Simulation summary

| Compound | Symmetry | Case | Theory | Remark | Result |
|---|---|---|---|---|---|
| defect stannite ZnGa2Se4 | - | Ge dopant on a Ga site (Ge(Ga)), 1 of 10 replaced | r2SCAN | - | net spin moment of the cell 0.995 μB; largest spin moment on one atom 0.153 μB |
| Sr3SiO | Pnma | Ge substituting for Si, 1 in 8 | LDA | doubtful: it includes the strain energy of another functional's geometry | substitution energy -0.6 eV |